{"formula": "two-layer pseudowollastonite (CaSiO3)", "sg": "C2/c", "case": "barium at the calcium position (BaCa) (site 2 of 2), substituted fraction x = 1/6", "xc": "DFT-HSE06", "substitution energy [eV]": 0.48}
{"formula": "Br2 Cd1 I2 Pb1", "sg": "C2/m", "case": "2D slab, 3-layer", "xc": "r2SCAN+D3(BJ)", "electron affinity [eV]": 3.67}